DFT results

Au substituting for Ge (AuGe) in zincblende Ge0.5Si0.5 was studied in r2SCAN with HSE06 band edges (remark: unreliable, as a larger cell changes the relaxation energy greatly), where its ⟨ħω⟩ (h⁺ capture, initial q = -1) equals 34 meV.

Within RPBE//r2SCAN+rVV10, the etch step (*O)SiF3 + HF(g) + HF(g) → *OH + HF(g) + SiF4(g) (HF breaking the last Si-O back bond, with a second HF as the proton's relay; once the site has reacted with 1 HF) on amorphous SiO2 with a surface F coverage of 4.1 nm⁻² (at the Si that starts bonded to F at 1.56, F at 1.57, F at 1.57 and O at 1.61 Å, whose 1.61 Å bond breaks, 1.45 nm² cell) (remark: not checked against measurements; one patch of a glass that a learned potential made; one site of one small amorphous model; the surface is metastable, as it has a lower form) is found to have an E_coads (both molecules before reaction, negative when bound) of 0.09 eV, a net energy change from isolated reactants to isolated products of -0.62 eV, an energy of reaction for the most favourable site examined, with reactants and products at infinite separation of -0.63 eV, an E(adsorbed products) − E(separated reactants) of -0.39 eV and a product desorption energy (total for both gas molecules) of -0.23 eV.

Within r2SCAN+rVV10, the reaction Si-C + HF → Si-F + H-C of one molecule with one Si-C bond in hydrogenated amorphous silicon carbonitride (SiCN:H) with 39% H (modelled as Si36N22C28H54) (at one 1.89 Å bond picked as typical, with the attacked Si bonded to 3 N and 1 C, and the leaving C to 2 H and 2 Si at angles of 107°, 110° and 115° to the bond, at the transition state) (remark: the glass is a bond-switching model) is found to have a Bader charge on the attacked Si atom of 3.00 e, a net atomic charge of the leaving C from Bader analysis of -1.11 e, a Bader charge of the fluorine from the molecule of -0.80 e and a Bader charge on the transferred H atom of 0.29 e.

gaseous SbCl2(SH) (name: dichloro(sulfanyl)antimony) was studied in ωB97M-V//ωB97X-D3(BJ), where its sulfur 3p content of the orbital vacated by vertical electron removal equals 89 %, its chlorine 3p content of the orbital vacated by vertical electron removal equals 9 % and its RMS radius of the orbital vacated by vertical ionization equals 1.6 Å.

Within harmonic transition-state theory on optB88-vdW//rev-vdW-DF2, *CH2CH → *C2H2 + *H on Al3Ti(110) (Al-terminated) (remark: the same calculation in rev-vdW-DF2 missed its lab check on barriers) is found to have a log10(k1/s⁻¹), forward step, T = 200 °C of 7.0, a log10(k1/s⁻¹), forward step, T = 300 °C of 8.1, a log10(k1/s⁻¹), forward step, T = 400 °C of 8.8 and a log10(k_rev/s⁻¹) at 300 °C, per site at unit coverages of 7.0.

Within PBEsol on r2SCAN geometries, Ir substituting for Nb at the (112) coherent twin boundary in cubic Nb (Im-3m, #229) (after sliding sideways from the ideal structure) (remark: not checked against measurements) is found to have a segregation energy at the site closest to the fault plane (negative = bound) of 0.165 eV and a ΔE_seg (most favorable site near the fault, negative = segregation favored) of 0.128 eV.

Within r2SCAN+rVV10, the reaction Hf-O + H2 → Hf-H + H-O of one molecule with one Hf-O bond in amorphous HfO2 (at one 2.2 Å bond picked as typical, with the attacked Hf bonded to 8 O, and the leaving O to 3 Hf at angles of 103° and 144° to the bond, in the product) (remark: a learned potential made the glass; other bonds change too; the attacked bond doesn't fully break) is found to have a Hf–O distance for the scissile bond (attacked to departing atom) of 2.43 Å, a Hf···H separation of the attacked centre and the guest molecule's attacking atom of 1.94 Å, a distance between the attacking H of the molecule and the transferred H of 3.22 Å and a distance between the leaving-group oxygen and the transferring hydrogen of 0.97 Å.

Within transition-state theory on r2SCAN+rVV10, the reaction Si-H* + MoO2Cl2 → Si-(MoO2Cl2·H)* on Si(100)-(2×1) with one Si–OH and one Si–H per dimer and all Si–OH sites along the same edge of the row (1.18 nm² cell, gas at 10 Pa) (remark: this method missed its lab check on sticking probabilities; with estimated vibrations) is found to have a log₁₀ of the Arrhenius prefactor for the surface reaction starting from the adsorbed state, in s⁻¹, at 250 °C of 12.9 and a log10(k/s⁻¹) from the adsorbed state at 250 °C of 3.8.